HfO<sub>2</sub>(-111) (monoclinic, hydroxylated, terminal OH 2.3/nm², bridging OH 2.3/nm²), band of the antisymmetric Mo-O stretch of O bonded to Hf and Mo (mixed with the bend of OH bonded to two Hf; the lower in wavenumber of 2 such; one mode per cell) at the reacting site after the step O-H* + O-MoO2Cl* → (O)2MoO2* + HCl (earlier: MoO2Cl2 binds at O-H and loses Cl as HCl), lateral cell size 1.3 nm²
functional: r2SCAN+rVV10
remark: not checked against measurements; other bonds also changed, which the equation doesn't show; the product may have lower forms
out-of-plane IR intensity per cell: 4.1 km/mol

(101) surface of α-cristobalite SiO<sub>2</sub> with 4.9 Q³ silanols/nm², band of the O-H stretch of weakly hydrogen-bonded OH bonded to Si (2 modes per cell) at the reacting site before the step O-Ru(C5H5)* + HCOOH → O-Ru(O2CH)* + CpH (earlier: RuCp2 binds at O-H and loses Cp as CpH), lateral cell size 1.6 nm²
functional: PBEsol
remark: not checked against measurements
out-of-plane IR intensity per cell: 12 km/mol

Si(001)-(2×1):H surface (termination intact outside the sites involved), band of the bend of GeH bonded to Ge and two Si (2 modes per cell) at the reacting site after the step Ge2H6(g) → Ge2H5* + H* (at the two atoms of one dimer (bare Ge and bare Ge)), lateral cell size 2.4 nm²
functional: rev-vdW-DF2
remark: not checked against measurements; the product may have lower forms
out-of-plane IR intensity per cell: 0.8 km/mol

NH<sub>2</sub>/NH-terminated β-Si<sub>3</sub>N<sub>4</sub>(0001) (6.0 NH<sub>2</sub> nm⁻², 6.0 NH nm⁻²), band of the wag of NH2 bonded to Hf and Si (mixed with the twist of NH2 bonded to Hf and Si; the higher in wavenumber of 2 such; one mode per cell) at the reacting site after the step N-HfCl2(NH2)* + NH3 → N-HfCl(NH2)2* + HCl (earlier: HfCl4 binds at N-H and loses Cl as HCl, then NH3 replaces the grafted group's Cl with NH2, releasing HCl), lateral cell size 1.5 nm²
functional: PBEsol
remark: not checked against measurements; the product may have lower forms
out-of-plane IR intensity per cell: 20 km/mol

GaAs(110), clean surface, band of the antisymmetric N-C stretch of CH3 bonded to N (one mode per cell) at the reacting site after the step SiMe3(NMe2) → SiMe3* + NMe2*, lateral cell size 1.4 nm²
functional: PBEsol
remark: not checked against measurements; the product may have lower forms
out-of-plane IR intensity per cell: 0.7 km/mol

Ru(0001), with a quarter layer of O in hcp hollows (2×2), band of the in-plane vibration of H bonded to three Ru (the lower in wavenumber of 2 such; one mode per cell) at the reacting site after the step RuCp2 → C10H9Ru* + H* (RuCp2 dissociates at a C-H bond of a ring), 1.0 nm² cell
functional: PBEsol
remark: not checked against measurements; the product may have lower forms
out-of-plane IR intensity per cell: 0.1 km/mol

pristine Mo(110), band of the C-O stretch of O bonded to C and two Mo (the 2nd highest in wavenumber of 3 such; one mode per cell) at the reacting site after the step Ru(dmbd)(CO)3 → Ru(dmbd)(CO)2* + CO* (dmbd = 2,3-dimethylbutadiene), lateral cell size 1.1 nm²
functional: r2SCAN+rVV10
remark: not checked against measurements; the product may have lower forms
out-of-plane IR intensity per cell: 4.3 km/mol

surface-hydroxylated α-Al<sub>2</sub>O<sub>3</sub>(0001) with bridge-bonded OH at an areal density of 15.3 nm⁻², band of the O-H stretch of weakly hydrogen-bonded OH bonded to two Al (one mode per cell) at the reacting site after the step O-H* + Hf(MeCp)2Me(OMe) → O-Hf(MeCp)2(OMe)* + CH4, lateral cell size 1.4 nm²
functional: PBEsol
remark: not checked against measurements; the product may have lower forms
out-of-plane IR intensity per cell: 23 km/mol

amorphous InGaZnO<sub>4</sub> surface with 6.9 OH groups per nm², band of the Ga-O stretch of O bonded to Ga and Si (mixed with the Si-O stretch of O bonded to Ga and Si; one mode per cell) at the reacting site before the step O-SiH3* + H2O → O-SiH2(OH)* + H2 (earlier: SiH3(NiPr2) binds at O-H and loses NiPr2 as HNiPr2), lateral cell size 1.2 nm²
functional: rev-vdW-DF2
remark: not checked against measurements; one small patch, and a learned potential made the glass
out-of-plane IR intensity per cell: 5.6 km/mol

clean (10-10) facet of wurtzite ZnO, band of the Mo-O stretch of O bonded to Mo (one mode per cell) at the reacting site after the step MoO2Cl2 → MoO2Cl* + Cl*, lateral cell size 1.3 nm²
functional: PBEsol
remark: not checked against measurements; the product may have lower forms; rough, from few k-points
in-plane infrared intensity I<sub>x</sub> + I<sub>y</sub> per cell: 27 km/mol